Calculated properties

F/Si(100)-(2×1) (two F per dimer, one on each atom), one impact of a neutral 50 eV Ar atom, incident at 55° from the normal, on a line that passes 1.84 Å from F 1.5 Å above the top and 1.23 Å from F 1.5 Å above the top, slab at 0 K
functional: PBEsol on r2SCAN geometries
remark: not checked against measurements; one trajectory, not a mean
lasting energy change (of the relaxed slab and whatever left it, at rest, over the untouched slab and the free projectile): 9.24 eV

Cl:Si$_{0.5}$Ge$_{0.5}$(100)-2×1 with one terminal Cl on each of the two atoms of every dimer, one impact of a neutral 25 eV Ne atom, normal incidence, aim point 0.1 Å from the highest-lying Si, line–atom distances 0.64 Å (Cl, 1.9 Å above top) and 0.10 Å (Si, at top), 0 K slab
functional: r2SCAN+rVV10 on r2SCAN geometries
remark: not checked against measurements; one trajectory, not a mean
lasting energy change (of the relaxed slab and whatever left it, at rest, over the untouched slab and the free projectile): 3.79 eV

clean Mo(110) surface, one impact of a neutral 50 eV Ar atom, normal incidence, aimed at a point 0.1 Å from the middle of the widest gap between the top atoms, trajectory passing 1.56 Å and 1.72 Å from two topmost Mo atoms, slab at 0 K
functional: PBEsol on r2SCAN geometries
remark: not checked against measurements; a longer run might end differently; one trajectory, not a mean
lasting energy change (of the relaxed slab and whatever left it, at rest, over the untouched slab and the free projectile): 3.05 eV

initially bare monoclinic HfO2(-111), after adding 10.7 HF per nm², one impact of a neutral 25 eV Ar atom, perpendicular incidence, target point 0.1 Å from the highest Hf, line 1.08 Å from F lying 1.5 Å above the top and 1.79 Å from F lying 0.9 Å above the top, substrate at 0 K
functional: RPBE on r2SCAN geometries
remark: not checked against measurements; a longer run might end differently; one trajectory, not a mean
lasting energy change (of the relaxed slab and whatever left it, at rest, over the untouched slab and the free projectile): 2.50 eV